Calculated properties

Q: What does PBE0-D3(BJ)/SMD//B3LYP-D4 give for HCl attack on a Cd(OH)(H2O)2-SeH cluster representing CdSe with Cd–Se bond rupture in aqueous medium (explicit solvation by 3 extra waters, 1 molar etchant in preassociated form, bond from metal to entering group formed first) (remark: this method missed its lab check; the metal has fewer neighbors than in many solids, so may react far more easily than its film; the metal may hold too few waters; ωB97M-V's barriers on metals are below measured ones)?
A: The free energy of activation ΔG_act (25 °C, max. rise from reactants or any prior minimum) is 58.9 kJ mol⁻¹ and the decadic logarithm of the Eyring–Polanyi rate per bond in s⁻¹ at 25 °C with the pre-formed etchant complex at 1 mol dm⁻³ is 2.5.

Task: estimate the ωB97M-V/SMD//B3LYP-D4 result for the aqueous cleavage of the In-O bond of InCl2(H2O)-OIn(OH)2(H2O) (a cluster model of In2O3) by HCl (3 further explicit waters, etchant at 1 mol/L, its parts already together, a path on which the metal first binds the new group) (remark: this method missed its lab check; the metal has fewer neighbors than in many solids, so may react far more easily than its film; the metal may hold too few waters; ωB97M-V's barriers on metals are below measured ones; forms with a further bridge, which can be much lower, were left out).
Answer: free energy of activation ΔG_act (25 °C, max. rise from reactants or any prior minimum) 42.3 kJ mol⁻¹ and decadic logarithm of the Eyring–Polanyi rate per bond in s⁻¹ at 25 °C with the pre-formed etchant complex at 1 mol dm⁻³ 5.4

Q: What does r2SCAN-D4/SMD//B3LYP-D4 give for NH3-mediated hydrolytic Ge–Ge scission of GeH2(OH)-GeH3, a cluster model for germanium, in water (1 M etchant, 3 more waters treated explicitly, direct channel with no intermediate adduct, distinct from the lowest-lying path found) (remark: this method missed its lab check; ωB97M-V's barriers for Ge and SiGe are far above those from measured etch rates)?
A: The free energy of activation ΔG_act (25 °C, max. rise from reactants or any prior minimum) is 102.2 kJ mol⁻¹.

Task: estimate the LC-ωPBE-D3(BJ)/SMD//B3LYP-D4 result for the joint attack of HF and H3O⁺ on SiF3-OGa(OH)2(H2O) (a cluster representing gallium silicate) that breaks the Si–O bond in water (with 3 extra water molecules treated explicitly, 1 mol L⁻¹ preassembled etchant, via an associative pathway) (remark: this method missed its lab check; the metal has fewer neighbors than in many solids, so may react far more easily than its film; the metal may hold too few waters; forms with a further bridge, which can be much lower, were left out).
Answer: free energy of activation ΔG_act (25 °C, max. rise from reactants or any prior minimum) 46.6 kJ mol⁻¹ and decadic logarithm of the Eyring–Polanyi rate per bond in s⁻¹ at 25 °C with the pre-formed etchant complex at 1 mol dm⁻³ 4.6

Task: estimate the ωB97M-V/C-PCM//B3LYP-D4 result for the aqueous cleavage of the Si-O bond of Si(CH2Cl)(CH3)2-OSiH3 (a cluster model of a silylated oxide or low-k film) by HF2⁻ (3 further explicit waters, etchant at 1 mol/L, associative path) (remark: this method missed its lab check).
Answer: free energy of activation ΔG_act (25 °C, max. rise from reactants or any prior minimum) 81.1 kJ mol⁻¹ and log10 of the Eyring rate constant per bond (s⁻¹) at 25 °C and 1 M etchant -1.4

Q: What does PBE0-D3(BJ)/SMD//B3LYP-D4 give for the aqueous cleavage of the Zr-O bond of Zr(OH)3-OZr(OH)3 (a cluster model of ZrO2) by OH⁻ (no further explicit waters, etchant at 1 mol/L, hydrolysis) (remark: this method missed its lab check; the metal has fewer neighbors than in many solids, so may react far more easily than its film; the metal may hold too few waters; with so few waters the barrier may be far off; ωB97M-V's barriers on metals are below measured ones; forms with a further bridge, which can be much lower, were left out)?
A: The free energy of activation ΔG_act (25 °C, max. rise from reactants or any prior minimum) is 72.7 kJ mol⁻¹ and the log10 of the Eyring rate constant per bond (s⁻¹) at 25 °C and 1 M etchant is 0.1.

Task: estimate the DLPNO-CCSD(T)/CBS//B3LYP-D4 plus ωB97M-V/SMD solvation result for the breaking of the Si-O bond of Si(OH)3-OH with H3PO4 as the aqueous etchant (microsolvated with 1 extra H2O, 1 mol·L⁻¹ etchant, associative (via adduct)) (remark: this method missed its lab check).
Answer: free energy of activation ΔG_act (25 °C, max. rise from reactants or any prior minimum) 61.5 kJ mol⁻¹ and log10 of the Eyring rate constant per bond (s⁻¹) at 25 °C and 1 M etchant 2.0

Task: estimate the PBE0-D3(BJ)/SMD//B3LYP-D4 result for HF attack on a Cd(OH)(H2O)2-TeH cluster representing CdTe with Cd–Te bond rupture in aqueous medium (3 additional explicit water molecules, 1 M etchant, pathway in which the metal first binds the incoming group) (remark: this method missed its lab check; the metal has fewer neighbors than in many solids, so may react far more easily than its film; the metal may hold too few waters; ωB97M-V's barriers on metals are below measured ones).
Answer: free energy of activation ΔG_act (25 °C, max. rise from reactants or any prior minimum) 75.6 kJ mol⁻¹ and log10 of the Eyring rate constant per bond (s⁻¹) at 25 °C and 1 M etchant -0.4

Task: estimate the ωB97M-V/C-PCM//B3LYP-D4 result for aqueous H2O2–F⁻ oxidation of the Si–Si bond of Si(SiH3)2F–SiH3 as a molecular model of silicon (1 mol dm⁻³ preassociated etchant, 3 further water molecules treated explicitly, oxidation in more than one elementary step) (remark: this method missed its lab check).
Answer: free energy of activation ΔG_act (25 °C, max. rise from reactants or any prior minimum) 49.0 kJ mol⁻¹ and decadic logarithm of the Eyring–Polanyi rate per bond in s⁻¹ at 25 °C with the pre-formed etchant complex at 1 mol dm⁻³ 4.2

Q: What does LC-ωPBE-D3(BJ)/SMD//B3LYP-D4 give for Si-N bond breaking by H2O (aqueous, Si3N4 cluster model Si(NH2)3-NH2) (alternative associative route rather than the lowest found, in neat water with 2 additional explicit waters) (remark: this method missed its lab check; ωB97M-V's Si-N barriers are far below those from measured etch rates)?
A: The free energy of activation ΔG_act (25 °C, max. rise from reactants or any prior minimum) is 80.3 kJ mol⁻¹.

Q: What does ωB97M-V/SMD//B3LYP-D4 give for the Si–Si bond-breaking reaction of NH4⁺/F⁻ with Si(SiH3)3-SiH3, a cluster model for silicon, in water (3 more waters included explicitly, 1 mol dm⁻³ etchant with its components already associated, proceeds directly with no adduct) (remark: this method missed its lab check)?
A: The free energy of activation ΔG_act (25 °C, max. rise from reactants or any prior minimum) is 131.2 kJ mol⁻¹ and the decadic logarithm of the Eyring–Polanyi rate per bond in s⁻¹ at 25 °C with the pre-formed etchant complex at 1 mol dm⁻³ is -10.2.

Q: What does LC-ωPBE-D3(BJ)/SMD//B3LYP-D4 give for the aqueous reaction Zn(OH)(H2O)2-OSn(OH)3 + HCl (Zn-O scission, cluster model of In, Ga, Zn or Sn oxide, e.g. IGZO, ITO) (explicit solvation by 3 extra waters, 1 molar etchant in preassociated form, bond from metal to entering group formed first) (remark: this method missed its lab check; the metal has fewer neighbors than in many solids, so may react far more easily than its film; the metal may hold too few waters; ωB97M-V's barriers on metals are below measured ones; forms with a further bridge, which can be much lower, were left out)?
A: The free energy of activation ΔG_act (25 °C, max. rise from reactants or any prior minimum) is 32.1 kJ mol⁻¹ and the decadic logarithm of the Eyring–Polanyi rate per bond in s⁻¹ at 25 °C with the pre-formed etchant complex at 1 mol dm⁻³ is 7.2.